Computed values

According to r2SCAN meta-GGA, cubic BiNiSe (P2₁3, no. 198) has a mean atoms-in-molecules (AIM) charge on Bi of 0.56 e, a mean atoms-in-molecules (AIM) charge on Ni of 0.09 e and a mean atoms-in-molecules (AIM) charge on Se of -0.66 e.
According to r2SCAN+rVV10, monoclinic Sr₃CaN₂ (C2/m, no. 12) has a mean atoms-in-molecules (AIM) charge on Sr of 1.00 e, a mean atoms-in-molecules (AIM) charge on Ca of 1.07 e and a mean atoms-in-molecules (AIM) charge on N of -2.03 e.
At the r2SCAN+U+rVV10 level, trigonal RbCaCrCl₆ (P3̄1c, no. 163) shows a mean atoms-in-molecules (AIM) charge on Rb of 0.89 e, a mean atoms-in-molecules (AIM) charge on Ca of 1.60 e, a mean atoms-in-molecules (AIM) charge on Cr of 1.68 e and a mean atoms-in-molecules (AIM) charge on Cl of -0.69 e.
According to r2SCAN meta-GGA, L12 Ni₃Ge (Pm3̄m, no. 221) has a mean atoms-in-molecules (AIM) charge on Ni of -0.08 e and a mean atoms-in-molecules (AIM) charge on Ge of 0.23 e.
At the r2SCAN meta-GGA level, Ca5MgGa4 (P4/mmm) shows a mean atoms-in-molecules (AIM) charge on Ca of 1.28 e, a mean atoms-in-molecules (AIM) charge on Mg of -0.80 e and a mean atoms-in-molecules (AIM) charge on Ga of -1.40 e.
At the r2SCAN meta-GGA level, trigonal CaZrWO₆ (P3̄1c, no. 163) shows a mean atoms-in-molecules (AIM) charge on Ca of 1.68 e, a mean atoms-in-molecules (AIM) charge on Zr of 2.66 e, a mean atoms-in-molecules (AIM) charge on W of 3.14 e and a mean atoms-in-molecules (AIM) charge on O of -1.25 e.
At the r2SCAN+rVV10 level, triclinic NaAu(CN₃S₂)₂·3H₂O (P1̄, no. 2) shows a mean atoms-in-molecules (AIM) charge on S of 0.39 e.
At the r2SCAN meta-GGA level, orthorhombic Nd₃Ru₂Ge₂ (Pbcm, no. 57) shows a mean atoms-in-molecules (AIM) charge on Nd of 1.35 e, a mean atoms-in-molecules (AIM) charge on Ru of -1.10 e and a mean atoms-in-molecules (AIM) charge on Ge of -0.92 e.